First-principles data

Calculations on Mn at the Cu position (MnCu) (site 1 of 4) in Pt4PdCu7 (space group P-3m1) (doped with 3.57% manganese) with r2SCAN meta-GGA yield an average DOS within approximately ±0.4 eV of the Fermi level of 0.383 states/eV per atom, a spin polarization near the Fermi level of -0.68 %, a total spin moment m_s of the cell of 4.466 Bohr magnetons and a max. atomic spin moment m_s of 4.150 Bohr magnetons.

Calculations on Ir3ZnGa2 (space group P4/mmm) with PET-MAD-S 1.6 (machine-learned potential) yield a lowest zone-center optical phonon frequency (negative if imaginary) of 68.14 cm⁻¹.

With HSE06+D3(BJ), we obtain for Ti2Pt3S5Se5 (space group P1) a theoretical maximum bandgap in the neighbourhood of the Fermi energy of 0.783 eV and a theoretical energy gap between occupied and unoccupied states of 0.783 eV.

With r2SCAN meta-GGA, we obtain for Zr2AuC (space group Cmcm) a volume of 16.7 Å³/atom.

Calculations on a neutral Ti vacancy (VTi) (site 2 of 6) in Ti6PtNiSi8 (space group Pm) (32-atom supercell, referenced to the pure elements) with HSE06 hybrid DFT (remark: doubtful: it includes the strain energy of another functional's geometry) yield a defect formation energy of 2.87 eV.

With HSE06 hybrid DFT, we obtain for a neutral Pt-on-Se antisite defect (PtSe) (site 1 of 2) in a sheet of ordered PtS0.5Se1.5 (simulation box of 24 atoms) (remark: doubtful) an ionization energy of 6.26 eV.

With WC, we obtain for Pb substituting for Bi in MnBiNbO5 (space group P1) (1 in 4) (remark: doubtful: it includes the strain energy of another functional's geometry) a substitutional energy of -0.63 eV.

Calculations on a sheet of Hf2Se3Te (space group Pm) (1 layer) with MACE-MPA-0 (machine-learned potential) (remark: doubtful: it includes the strain energy of another functional's geometry) yield an E_form of -1.22 eV/atom.

With optPBE-vdW, we obtain for the (100) surface of CdZnSe2 (space group Pmn21) (4.1 Å film) a conduction band minimum below the vacuum level of 3.97 eV.

Calculations on a Sc5Au4In(110) slab (space group P4/mmm) (t_film = 9.5 Å) with HISS yield an E_vac − E_F of 3.89 eV.

Calculations on a Ta2CN(11-20) slab (space group P3m1) (t_film = 8.1 Å) with r2SCAN meta-GGA yield an average nearest-neighbour interatomic distance of 2.008 Å, a vertical distance between the film's topmost and bottommost nuclei of 6.963 Å and a shortest interatomic distance of 1.948 Å.

With r2SCAN meta-GGA, we obtain for a CaAl2Te4(100) slab (space group I422) (t_film = 8.0 Å) a theoretical band gap of 2.36 eV.

With vdW-DF3-opt2, we obtain for a neutral Au vacancy (VAu) in AuGaSe2 (space group Cc) (32-atom supercell, referenced to the pure elements) (remark: doubtful: it includes the strain energy of another functional's geometry) a defect formation energy of 0.63 eV.

Calculations on an Y3PSb2(100) slab (space group I4/mmm) (t_film = 4.2 Å) with DFT (PBEsol) yield a theoretical band gap of 0.31 eV.

With HSE03, we obtain for a (10-10)-oriented slab of Ag5Al (thickness ≈ 9 Å, indexed as {11-20} in the underlying hexagonal cell) (remark: doubtful) an average DOS within approximately ±0.2 eV of the Fermi level of 0.252 states/eV per atom.

With PET-OMat-S (machine-learned potential), we obtain for TiTa4C4 (space group I4/m) a C44 of 120.0 GPa, a maximum phonon frequency at Γ (simulation cell) of 726.2 cm⁻¹, a Poisson's ratio (Voigt–Reuss–Hill average) of 0.253, a longitudinal sound velocity v_l (polycrystalline) of 5.993 km s⁻¹, a transverse wave speed c_T in a polycrystalline solid of 3.445 km s⁻¹ and a θ_D from the mean sound velocity of 494.5 K.